Calculated properties

| compound | case | theory | remark | result |
|---|---|---|---|---|
| amorphous Ga-Zn oxide (Ga:Zn = 5:1) | O atom (bonded to 3 Ga; 3.36 Å from the defect) at interstitial H (charge -1; as a hydroxyl; nearest metals Ga at 2.4 Å, Ga at 2.5 Å, Ga at 2.5 Å, Ga at 2.7 Å and Ga at 2.9 Å) | LAK on r2SCAN geometries | such values missed their lab check; a learned potential made the glass; metals trap two of the electrons; includes a lasting rearrangement of the glass | oxygen-17 quadrupolar coupling C_Q 5.03 MHz |
| amorphous In-Ga-Zn oxide (In:Ga:Zn = 3:2:1) | O atom (bonded to 2 In and 2 Ga at 1.84 to 2.23 Å), defect-free, quenched sample 6 | r2SCAN with semicore states | such values missed their lab check; a learned potential made the glass | oxygen-17 quadrupolar coupling C_Q 2.22 MHz |
| amorphous In-Ga-O with In:Ga = 1:1 | O atom (bonded to 1 In and 2 Ga; 3.44 Å from the defect) at an O vacancy holding two H (charge +2; as one H on metal and a hydroxyl; the missing O was bonded to 2 In and 1 Ga; nearest metals Ga at 1.8 Å, In at 2.3 Å, In at 2.9 Å, In at 3.7 Å and Ga at 3.7 Å) | LAK on r2SCAN geometries | such values missed their lab check; a learned potential made the glass | oxygen-17 quadrupolar coupling C_Q 4.64 MHz |
| In-Ga-Zn oxide (amorphous, 10:1:1 metal atomic ratio) | O atom (bonded to 2 In and 1 Zn; to 3 In and 1 Zn without the defect; 3.30 Å from the defect) at an O vacancy (charge +2; the missing O was bonded to 2 In and 1 Zn; nearest metals Zn at 1.7 Å, In at 2.5 Å, In at 2.6 Å, In at 3.4 Å and In at 3.5 Å) | LAK on r2SCAN geometries | such values missed their lab check; a learned potential made the glass | oxygen-17 quadrupolar coupling C_Q 4.46 MHz |
| amorphous In-Ga oxide (In:Ga = 1:2) | O atom (bonded to 1 In and 2 Ga; 3.09 Å from the defect) at an O vacancy (charge 0; the missing O was bonded to 1 In and 2 Ga; nearest metals Ga at 1.7 Å, In at 1.8 Å, Ga at 2.4 Å, Ga at 3.4 Å and Ga at 3.4 Å) | r2SCAN meta-GGA | such values missed their lab check; a learned potential made the glass; it may ionize in a larger cell | oxygen-17 quadrupolar coupling C_Q -4.27 MHz; η_Q 0.52 |
| amorphous Ga-Zn-O with Ga:Zn = 1:1 | O atom (bonded to 1 Ga and 3 Zn; 3.17 Å from the defect) at an O vacancy (charge +2; the missing O was bonded to 2 Ga and 1 Zn; nearest metals Zn at 1.5 Å, Ga at 2.1 Å, Ga at 2.9 Å, Zn at 3.1 Å and Ga at 3.3 Å) | r2SCAN meta-GGA | such values missed their lab check; a learned potential made the glass; includes a lasting rearrangement of the glass | oxygen-17 quadrupolar coupling C_Q 3.08 MHz; η_Q 0.72 |
| amorphous In-Ga-Zn oxide (In:Ga:Zn = 3:1:1) | O atom (bonded to 1 In, 1 Ga and 1 Zn; 3.70 Å from the defect) at an O vacancy with one H 2.9 Å away (charge -1; as H on metal; the missing O was bonded to 2 In, 1 Ga and 1 Zn; the metals nearest to the vacant site are Ga at 1.4 Å, In at 2.0 Å, In at 2.2 Å, Zn at 2.4 Å and Ga at 3.2 Å) | HSE06 on r2SCAN geometries | such values missed their lab check; a learned potential made the glass; the structure isn't a minimum in HSE06; it may ionize in a larger cell; metals trap two of the electrons, and in HSE06 such forms are almost never as stable as charge +1 | oxygen-17 quadrupolar coupling C_Q 5.59 MHz |
| In-Ga-Zn oxide (amorphous, 1:4:1 metal atomic ratio) | O atom (bonded to 3 Ga; 2.86 Å from the defect) at an O vacancy holding one H (charge -1; as H on metal; the missing O was bonded to 1 In and 2 Ga; nearest metals Ga at 1.8 Å, Ga at 2.0 Å, In at 2.5 Å, Zn at 3.3 Å and Ga at 3.4 Å) | r2SCAN meta-GGA | such values missed their lab check; a learned potential made the glass; it may ionize in a larger cell; metals trap two of the electrons, and in HSE06 such forms are almost never as stable as charge +1 | oxygen-17 quadrupolar coupling C_Q 5.38 MHz; η_Q 0.21 |
| amorphous In-Ga-O with In:Ga = 1:5 | O atom (bonded to 3 Ga; 3.70 Å from the defect) at an O vacancy with one H 2.9 Å away (charge -1; as H on metal; the missing O was bonded to 4 Ga; the metals nearest to the vacant site are Ga at 1.4 Å, Ga at 1.5 Å, Ga at 2.4 Å, Ga at 3.5 Å and Ga at 3.8 Å) | LAK on r2SCAN geometries | such values missed their lab check; a learned potential made the glass; metals trap two of the electrons, and in HSE06 such forms are almost never as stable as charge +1 | oxygen-17 quadrupolar coupling C_Q 4.74 MHz |
| amorphous In-Zn oxide (In:Zn = 2:1) | O atom (bonded to 3 In and 1 Zn; 3.99 Å from the defect) at an O vacancy holding one H (charge +1; as H on metal; the missing O was bonded to 3 In and 1 Zn; nearest metals In at 1.9 Å, In at 2.3 Å, In at 2.3 Å, Zn at 2.7 Å and In at 3.3 Å) | r2SCAN meta-GGA | such values missed their lab check; a learned potential made the glass | oxygen-17 quadrupolar coupling C_Q 2.78 MHz; η_Q 0.28 |
| amorphous In-Ga-Zn oxide (In:Ga:Zn = 2:1:3) | O atom (bonded to 2 In and 1 Ga; to 3 In and 1 Ga without the defect; 1.82 Å from the defect) at interstitial H (charge +1; as a hydroxyl; nearest metals Zn at 2.4 Å, Ga at 2.4 Å, In at 2.4 Å, Zn at 2.6 Å and In at 2.7 Å) | r2SCAN meta-GGA | such values missed their lab check; a learned potential made the glass; includes a lasting rearrangement of the glass | oxygen-17 quadrupolar coupling C_Q 4.55 MHz; η_Q 0.28 |
| amorphous In-Ga-O with In:Ga = 2:1 | O atom (bonded to 1 In and 2 Ga; 3.05 Å from the defect) at interstitial H (charge -1; as a hydroxyl; nearest metals Ga at 2.5 Å, In at 2.7 Å, In at 2.8 Å, In at 3.0 Å and In at 3.1 Å) | LAK on r2SCAN geometries | such values missed their lab check; a learned potential made the glass; it may ionize in a larger cell; metals trap two of the electrons, and in HSE06 such forms are almost never as stable as charge +1; includes a lasting rearrangement of the glass | oxygen-17 quadrupolar coupling C_Q 5.49 MHz |
| amorphous In-Zn-O with In:Zn = 1:1 | O atom (neighbours Zn at 1.94 Å (which has 4 O), Zn at 2.08 Å (4 O), Zn at 2.09 Å (4 O), In at 2.18 Å (5 O); 2.6 Å from the defect) at interstitial H (charge -1; as H on metal; nearest metals Zn at 1.7 Å, Zn at 1.8 Å, Zn at 2.8 Å, Zn at 3.1 Å and In at 3.5 Å) | r2SCAN meta-GGA | such values missed their lab check; a learned potential made the glass; usually not the lowest form at this charge | oxygen-17 quadrupolar coupling C_Q 3.06 MHz; η_Q 0.81 |
| Ga2O3 (amorphous) | O atom (bonded to 3 Ga at 1.86 to 1.95 Å), quenched structure 5, no defects | LAK on r2SCAN geometries | such values missed their lab check; a learned potential made the glass | oxygen-17 quadrupolar coupling C_Q 4.99 MHz |
| In-Ga-Zn oxide (amorphous, 1:3:6 metal atomic ratio) | O atom (bonded to 1 Ga and 3 Zn at 1.86 to 2.09 Å), quenched structure 8, no defects | LAK on r2SCAN geometries | such values missed their lab check; a learned potential made the glass | oxygen-17 quadrupolar coupling C_Q -2.98 MHz |
| amorphous InGaZnO4 | O atom (bonded to 2 Ga and 1 Zn; 3.76 Å from the defect) at interstitial H (charge +1; as a hydroxyl; nearest metals Ga at 2.6 Å, In at 2.7 Å, In at 2.7 Å, Ga at 3.0 Å and Zn at 3.4 Å) | LAK on r2SCAN geometries | such values missed their lab check; a learned potential made the glass; includes a lasting rearrangement of the glass | oxygen-17 quadrupolar coupling C_Q 4.20 MHz |
| amorphous In-Zn-O with In:Zn = 5:1 | O atom (bonded to 4 In; 2.99 Å from the defect) (the lower in coupling of 2 such) at an O vacancy with one H 2.8 Å away (charge -1; as H on metal; the missing O was bonded to 2 In and 1 Zn; the metals nearest to the vacant site are In at 1.8 Å, Zn at 1.9 Å, In at 2.5 Å, Zn at 2.7 Å and In at 3.6 Å) | r2SCAN meta-GGA | such values missed their lab check; a learned potential made the glass; it may ionize in a larger cell; metals trap two of the electrons, and in HSE06 such forms are almost never as stable as charge +1 | oxygen-17 quadrupolar coupling C_Q -1.81 MHz; η_Q 0.77 |
| amorphous Ga-Zn-O with Ga:Zn = 2:1 | O atom (bonded to 2 Ga and 1 Zn; 3.81 Å from the defect) at interstitial H (charge -1; as a hydroxyl; nearest metals Ga at 2.3 Å, Zn at 2.5 Å, Ga at 2.7 Å, Zn at 2.8 Å and Ga at 2.9 Å) | LAK on r2SCAN geometries | such values missed their lab check; a learned potential made the glass; metals trap two of the electrons | oxygen-17 quadrupolar coupling C_Q 4.61 MHz |
| amorphous In-Zn-O with In:Zn = 1:3 | O atom (neighbours Zn at 1.89 Å (which has 3 O), Zn at 2.06 Å (4 O), Zn at 2.06 Å (4 O), In at 2.25 Å (5 O); 1.57 Å from the defect) at an O vacancy (charge +2; the missing O was bonded to 1 In and 3 Zn; nearest metals Zn at 2.1 Å, Zn at 2.1 Å, In at 2.5 Å, Zn at 2.8 Å and In at 3.3 Å) | r2SCAN meta-GGA | such values missed their lab check; a learned potential made the glass | oxygen-17 quadrupolar coupling C_Q -1.31 MHz; η_Q 0.51 |
| amorphous In-Ga-Zn oxide (In:Ga:Zn = 2:3:1) | O atom (bonded to 1 In and 2 Ga; 2.90 Å from the defect) at an O vacancy (charge 0; the missing O was bonded to 2 Ga and 1 Zn; nearest metals Ga at 1.5 Å, Zn at 1.8 Å, In at 2.5 Å, Ga at 3.0 Å and Zn at 3.2 Å) | HSE06 on r2SCAN geometries | such values missed their lab check; a learned potential made the glass | oxygen-17 quadrupolar coupling C_Q 6.06 MHz |
| amorphous Ga-Zn-O with Ga:Zn = 1:5 | O atom (bonded to 4 Zn; 3.24 Å from the defect) at an O vacancy (charge +2; the missing O was bonded to 1 Ga and 3 Zn; nearest metals Zn at 2.2 Å, Zn at 2.4 Å, Zn at 2.8 Å, Ga at 2.9 Å and Ga at 3.1 Å) | r2SCAN meta-GGA | such values missed their lab check; a learned potential made the glass; includes a lasting rearrangement of the glass | oxygen-17 quadrupolar coupling C_Q 1.89 MHz; η_Q 0.20 |
| In-Ga-Zn oxide (amorphous, 2:1:2 metal atomic ratio) | O atom (bonded to 2 In and 1 Ga at 1.85 to 2.25 Å), quenched structure 7, no defects | LAK on r2SCAN geometries | such values missed their lab check; a learned potential made the glass | oxygen-17 quadrupolar coupling C_Q 4.28 MHz |
| amorphous In-Zn oxide (In:Zn = 1:5) | O atom (bonded to 4 Zn; 3.41 Å from the defect) (the lower in coupling of 2 such) at interstitial H (charge +1; as a hydroxyl; nearest metals Zn at 2.2 Å, Zn at 2.4 Å, Zn at 2.6 Å, Zn at 2.7 Å and In at 2.8 Å) | r2SCAN meta-GGA | such values missed their lab check; a learned potential made the glass | oxygen-17 quadrupolar coupling C_Q -0.99 MHz; η_Q 0.61 |
| amorphous Ga-Zn-O with Ga:Zn = 1:2 | O atom (bonded to 1 Ga and 2 Zn at 1.82 to 1.96 Å) (the higher in coupling of 2 such), quenched structure 5, no defects | r2SCAN with semicore states | such values missed their lab check; a learned potential made the glass | oxygen-17 quadrupolar coupling C_Q 5.01 MHz |